[r2SCAN+D3(BJ)-ATM] AgCu2In (space group P-6m2): formation energy = 0.22 eV/atom
[PBEsol] Ti3AlB (space group Pm-3m): formation energy = -0.40 eV/atom
[PBEsol] zinc metasilicate (ZnSiO3) (space group R-3c): formation energy = -1.99 eV/atom [measured: ZnSiO3 (orthorhombic, Pbca): formation enthalpy -1232 kJ/mol, or -2.554 eV/atom]
[PBE] NbRuRhGa (space group P4mm): formation energy = -0.44 eV/atom
[PBEsol] TiAlN2 (space group P-4m2): formation energy = -1.29 eV/atom
[r2SCAN] TaScS2 (space group P-6m2): formation energy = -1.13 eV/atom
[PET-OMAD-S (machine-learned potential)] RuCuAl4 (space group I422): formation energy = -0.33 eV/atom
[PET-MAD-S 1.6 (machine-learned potential)] Os2Al3 (space group I4/mmm): formation energy = -0.56 eV/atom
[MACE-MPA-0 (machine-learned potential)] TiZr2N3 (space group I4/mmm): formation energy = -1.70 eV/atom
[vdW-DF] TaRuN (space group P4/nmm) (remark: doubtful: it includes the strain energy of another functional's geometry): formation energy = -0.70 eV/atom
[PBE] AlBN2 (space group P-4m2): formation energy = -0.95 eV/atom
[rev-vdW-DF2] magnesium germanium nitride (MgGeN2) (space group R-3m) (remark: doubtful: it includes the strain energy of another functional's geometry): formation energy = -0.41 eV/atom
[PBEsol] HfWRuC (space group P-6m2): formation energy = -0.29 eV/atom
[r2SCAN] HfTi2N3 (space group P-3m1): formation energy = -1.90 eV/atom
[r2SCAN] cubic boron phosphide: formation energy = -0.49 eV/atom [measured: formation enthalpy -27.6 kcal/mol (cubic, 298 K)]
[r2SCAN] TaWMoP3 (space group P3m1): formation energy = -0.70 eV/atom
[PBEsol] SnSiO4 (space group I-4): formation energy = -2.10 eV/atom
[r2SCAN] TaSiC2 (space group P-4m2): formation energy = -0.07 eV/atom
[PET-OMAD-S (machine-learned potential)] SnGeSe4 (space group I-4): formation energy = -0.25 eV/atom
[PBEsol] NbCuRhAl (space group P4mm): formation energy = -0.45 eV/atom
[PBE] D03 LaMg3: formation energy = -0.14 eV/atom [measured: formation enthalpy -53.6 kJ/mol]
[PBEsol] Sb2Al2P3As (space group P3m1): formation energy = -0.01 eV/atom
[PBE] CuAl (space group P4/mmm): formation energy = -0.15 eV/atom [measured: CuAl (η2, C2/m): formation enthalpy -39.9 kJ/mol]
[PET-OMAD-S (machine-learned potential)] ZrGeC2 (space group P3m1): formation energy = 0.25 eV/atom